## hexagonal BaLa₂Ga₆ in P6/mmm, no. 191
r²SCAN results
Vzz(Ba): 0.52 ×10²¹ V/m²
EFG asymmetry parameter η at the Ba site: 0.00
magnitude of CQ(Ba): 2.98 MHz
Ba NQR frequency ν_NQR (highest line): 1.49 MHz
Vzz(La): 2.29 ×10²¹ V/m²
EFG asymmetry parameter η at the La site: 0.00

## orthorhombic Y₃Pd₃Ga₂ in Cmcm, no. 63
r²SCAN results
maximum ρλ over the transport axes: 27.1 ×10⁻¹⁶ Ω m²

## tetragonal SrIr₂GaSn in P4/nmm, no. 129
r²SCAN results
perceptual lightness L*: 78
colour parameter a*: 0.00
b* (CIELAB color): 1
CIELAB chroma: 1

## Ti4PdAg in P4/mmm
r²SCAN results
R(450 nm): 58 %
R(550 nm): 60 %
R(633 nm): 61 %
R(650 nm): 61 %

## cubic Fr₂KInCl₆ in Fm-3m, no. 225
r²SCAN+rVV10 results
density-of-states mass of conduction electrons: 0.53 m0
NC (300 K): 9.7e+18 cm^-3
energy separation to the next conduction band: 1.84 eV
hole effective mass mh*: 3.3 m0
valence band DOS mass: 11 m0
effective valence band density of states (300 K): 9.5e+20 cm^-3

## orthorhombic TaRhCu in Imm2, no. 44
r²SCAN results
ΔHf: -0.34 eV/atom

## Sr2AgZn4Al3 in P-4m2
r²SCAN results
number of electrons in occupied 4d states per Ag atom: 9.8
silver 4d band centre (filled states only, Fermi level at zero): -5.11 eV
number of electrons in occupied 3d states per Zn atom: 10
zinc 3d band centre (filled states only, Fermi level at zero): -7.48 eV
number of electrons in occupied 3p states per Al atom: 3.2
aluminum 3p band centre (filled states only, Fermi level at zero): -2.22 eV

## Cr5S8 in C2/m
r²SCAN results
elastic modulus c46: -2.6 GPa

## monoclinic Na₂BePH in P2₁/m, no. 11
r²SCAN results
Vzz(Be): 1.10 ×10²¹ V/m²
EFG asymmetry parameter η at the Be site: 0.34
magnitude of CQ(Be): 1.41 MHz
Be NQR frequency ν_NQR (highest line): 0.718 MHz
Vzz(P): 3.08 ×10²¹ V/m²
EFG asymmetry parameter η at the P site: 0.31

## triclinic BaAgF₆ in P-1, no. 2
r²SCAN results
me* at 5° from [101]: 4.1 m0
me* at 17° from [11−1]: 12 m0

## rhombohedral Co₂FeGeO₆ in R3, no. 146
r²SCAN+U results
number of electrons in occupied 4p states per Ge atom: 0.9
centroid of the occupied Ge 4p PDOS (E_VBM = 0): -5.33 eV
number of electrons in occupied 2p states per O atom: 5.1
centroid of the occupied O 2p PDOS (E_VBM = 0): -3.43 eV

## hexagonal Y₃C₂Sb in P6₃/mmc, no. 194
r²SCAN results
Drude plasma energy ħΩ_p: 4.11 eV
rms band velocity at the Fermi level: 4.91 ×10⁵ m/s
bulk resistivity × electron mean free path: 20.9 ×10⁻¹⁶ Ω m²
min. plasma freq.: 0.94 eV
largest principal plasma frequency: 4.99 eV
product of resistivity and electron mean free path along the most favourable axis: 14.9 ×10⁻¹⁶ Ω m²

## NdRu2P2 in I4/mmm
r²SCAN results
perceptual lightness L*: 71
colour parameter a*: 0.00
b* (CIELAB color): 0.00
CIELAB chroma: 0.00

## Ni3OF5 in P1
r²SCAN+U results
number of electrons in occupied 3d states per Ni atom: 8.1
centroid of the occupied Ni 3d PDOS (E_VBM = 0): -2.36 eV
number of electrons in occupied 2p states per O atom: 4.8
centroid of the occupied O 2p PDOS (E_VBM = 0): -2.97 eV
number of electrons in occupied 2p states per F atom: 5.7
centroid of the occupied F 2p PDOS (E_VBM = 0): -3.73 eV

## rhombohedral Y₃MgZn₄ in R-3m, no. 166
r²SCAN results
bare intraband plasma frequency ħω_p: 3.58 eV
lowest of the three principal unscreened plasma energies: 3.22 eV
lowest volume plasmon energy Ep: 12.87 eV
fraction of incident sunlight absorbed by an opaque specimen: 43 %
light transmittance τv of a 10 nm layer: 25 %
spectral extent of optical hyperbolicity: 0.00 eV

## rhombohedral lanthanum selenate in R-3c, no. 167
r²SCAN results
ΔHf: -1.71 eV/atom
lab value: La2(SeO4)3 (phase not stated): formation enthalpy -688.2 kcal/mol (298 K)

## orthorhombic Bi₃MnO₆ in Cmc2₁, no. 36
r²SCAN+U results
Mn atomic magnetic moment μ(Mn): 3.28 μ_B

## tetragonal Cs₂AmF₈ in I4/mmm, no. 139
r²SCAN results
Am atomic magnetic moment μ(Am): 3.20 μ_B
F atomic magnetic moment μ(F): -0.07 μ_B

## monoclinic MgPd₆As₂ in C2/m, no. 12
r²SCAN results
interband part of Im ε(ω) at a photon energy of 3 eV: 9.6
interband part of Im ε(ω) at a photon energy of 5 eV: 5.8

## orthorhombic RhPtZnIn in Pmmm, no. 47
r²SCAN results
R(450 nm): 47 %
R(550 nm): 53 %
R(633 nm): 57 %
R(650 nm): 57 %

## triclinic CrVO₃ in P1, no. 1
HSE results
theoretical min. direct gap: 2.60 eV

## tetragonal BaMg₄Zn₄ in P4₂/nmc, no. 137
r²SCAN results
ε1 at 633 nm: -9.9
dielectric loss factor ε″ at 633 nm wavelength: 19

## monoclinic C₄H₈N₂O in P2₁/c, no. 14
r²SCAN+rVV10 results
theoretical min. direct gap: 5.22 eV

## FeCoAlSi in F-43m
r²SCAN results
maximum sphere-projected spin moment: 0.64 μ_B

## trigonal ZrRh₂In₂ in P-3m1, no. 164
r²SCAN results
perceptual lightness L*: 74
colour parameter a*: 2
b* (CIELAB color): -2
CIELAB chroma: 3

## monoclinic Ni₃RhB₂ in C2/m, no. 12
r²SCAN results
shortest Ni–B bond length: 1.98 Å
shortest Rh–B bond length: 2.10 Å

## monoclinic K₃MnU₂Se₆ in C2/m, no. 12
r²SCAN+rVV10 results
Vzz(Mn): 0.47 ×10²¹ V/m²
EFG asymmetry parameter η at the Mn site: 0.14
magnitude of CQ(Mn): 3.77 MHz
Mn NQR frequency ν_NQR (highest line): 1.13 MHz

## monoclinic Na₃V(BO₃)(PO₄) in P2₁/m, no. 11
r²SCAN+U shifted to the HSE06 gap results
refractive index in the long-wavelength limit: 1.63
clamped-ion dielectric permittivity ε(∞): 2.66
real part of the complex refractive index at 589 nm: 1.65
long-wavelength birefringence: 0.081
refractive-index anisotropy at 589 nm: 0.091
Abbe coefficient: 44

## orthorhombic Ca₃Pd₂Zn₃ in Cmcm, no. 63
r²SCAN results
absorption cross section per unit volume of a small sphere in water from 400 to 700 nm: 30 μm²/μm³
absorption cross section per unit volume of a small sphere in water from 700 to 1350 nm: 5.0 μm²/μm³

## Cs2Sc2PaTe6 in C2/m
HSE results
theoretical min. direct gap: 2.03 eV

## monoclinic AgBiGeTe₃ in P2₁/m, no. 11
r²SCAN+rVV10 results
average atomic basin volume of silver from Bader analysis: 20.3 Å3
average atomic basin volume of bismuth from Bader analysis: 27.4 Å3
average atomic basin volume of germanium from Bader analysis: 20.5 Å3
average atomic basin volume of tellurium from Bader analysis: 34.8 Å3

## monoclinic C₆H₇N₃O₂ in P2₁/c, no. 14
r²SCAN+rVV10 results
average QTAIM charge of C: 0.23 e
average QTAIM charge of H: 0.30 e
average QTAIM charge of O: -0.57 e
average QTAIM charge of N: -0.79 e